Calculated properties

PBEsol ΔSCF on r2SCAN+rVV10 geometries predicts that a surface Ni atom (bonded to 6 Si, and to Mo of the adsorbate; 1.3 Å below the adsorbate-free surface's top heavy atom) beside intact adsorbed MoO2Cl2 on pristine (010) facet of Pnma NiSi (smallest lattice constant b) (adsorbed at an areal density of 0.89/nm²) (remark: its lab check passed, but had no case like this; the thin slab distorts; the surface is metastable, as it has a lower form) has a ΔBE(Ni 2p3/2) vs. the substrate peak of -0.20 eV.